Simulation summary

| formula | symmetry | theory | result |
|---|---|---|---|
| InSiTe3 | C2/m | r²SCAN+rVV10 shifted to the HSE06 gap | calculated excess of the optical onset over the energy gap 0.37 eV; optical absorption edge at 10 μm⁻¹ (direct transitions only) 2.08 eV; optical absorption coefficient for vertical transitions at a wavelength of 589 nm 11 per μm; theoretical maximum power conversion efficiency of a 0.5 μm thick solar cell from direct absorption 25.3 % |
| AgTaCl6 | R-3 | r²SCAN+rVV10 | calculated minimum direct energy gap 2.17 eV; calculated energy gap including spin-orbit interaction 2.11 eV |
| Zr3Tc | Immm | DFT (r2SCAN) | interband contribution to ε2 at 3 eV 22; interband contribution to ε2 at 5 eV 9.9 |
| GdScCCl2 | P3m1 | r²SCAN+rVV10 | convex hull distance ΔE_hull 46 meV per atom; cohesion energy 5.55 eV atom⁻¹; D_calc 4.69 g/cm³ |
| Ti2RuS4 | C2/m | DFT (r2SCAN) | Ti 3d electron count per atom (filled states) 2.8; band center ε_3d − EF of occupied Ti states -3.12 eV; Ru 4d electron count per atom (filled states) 7.1; band center ε_4d − EF of occupied Ru states -2.74 eV; S 3p electron count per atom (filled states) 4.5; band center ε_3p − EF of occupied S states -4.69 eV |
| ScHfBi | I4/mmm | DFT (r2SCAN) | N(EF) 0.95 per eV per atom |
| Hf6IrSb2 | P-62m | DFT (r2SCAN) | unscreened plasma frequency 3.54 eV; r.m.s. Fermi speed 4.52 ×10⁵ m/s; ρ·λ 18.0 ×10⁻¹⁶ Ω m²; lowest Drude plasma frequency 1.87 eV; plasma frequency along the direction where it is highest 5.53 eV; resistivity scaling figure of merit ρλ for the best axis 7.55 ×10⁻¹⁶ Ω m² |
| CsRbGeSe2S | C2/m | r²SCAN+rVV10 | Cs 5p electron count per atom (filled states) 6.0; band center ε_5p − E_VBM of occupied Cs states -7.65 eV; Rb 4p electron count per atom (filled states) 6.0; band center ε_4p − E_VBM of occupied Rb states -10.18 eV; Ge 4s electron count per atom (filled states) 1.2; band center ε_4s − E_VBM of occupied Ge states -9.32 eV |
| HgSc2S4 | Fd-3m | DFT (r2SCAN) | atomic volume 22.4 Å3/atom |
| La5NiAg4 | P4/mmm | DFT (r2SCAN) | reflectance at 450 nm 44 %; reflectance at 550 nm 53 %; reflectance at 633 nm 52 %; reflectance at 650 nm 53 % |
| SrBiOsO6 | P-31c | DFT (r2SCAN) | saturation magnetisation μ_0M_s 0.085 T; spin polarization of the density of states at the Fermi level 100 % |
| Cs2PdIrO6 | P-3m1 | DFT (r2SCAN) | convex hull distance ΔE_hull 6 meV per atom; cohesion energy 4.00 eV atom⁻¹; D_calc 5.92 g/cm³; ΔHf (incl. SOC) -1.045 eV atom⁻¹ |